formula  space group  functional  remark  result
Cl2FKMg  P4/mmm, tetragonal  hybrid DFT (HSE06)  -  calculated smallest direct gap 6.83 eV; calculated band-gap energy (incl. SOC) 6.74 eV
F6Hg3MoTe2  C2/m, monoclinic  r²SCAN+U+rVV10  -  Te 5p orbital occupancy per atom 4.4; barycentre of the filled part of the Te 5p band referenced to the valence band edge Ev -2.59 eV; F 2p orbital occupancy per atom 5.6; barycentre of the filled part of the F 2p band referenced to the valence band edge Ev -4.25 eV
Cs2HfLi2Po4  C222, orthorhombic  r²SCAN+rVV10  -  Cs 5p orbital occupancy per atom 6.0; barycentre of the filled part of the Cs 5p band referenced to the valence band edge Ev -8.89 eV; Hf 5d orbital occupancy per atom 2.9; barycentre of the filled part of the Hf 5d band referenced to the valence band edge Ev -1.83 eV; Po 6p orbital occupancy per atom 4.8; barycentre of the filled part of the Po 6p band referenced to the valence band edge Ev -1.67 eV
Nd2(C2O4)(HPO3)2·4H2O  P-1, triclinic  DFT (r2SCAN)  -  electron band mass 19.00 m_0
ClCuDyO6Te2  P21/c, monoclinic  r²SCAN+U  4f levels left out  calculated smallest direct gap 2.42 eV
Am4FeOS6  P63mc, hexagonal  DFT (r2SCAN)  -  shortest Am–O bond length 2.30 Å; shortest Fe–S bond length 2.38 Å; shortest Am–S bond length 2.75 Å
CoMnO8Pa2  I-4, tetragonal  hybrid DFT (HSE06)  -  calculated Eg 2.25 eV
AgNSc3  I4/mcm, tetragonal  DFT (r2SCAN)  -  ε2 at 3 eV excluding the intraband (Drude) term 9.7; ε2 at 5 eV excluding the intraband (Drude) term 7.2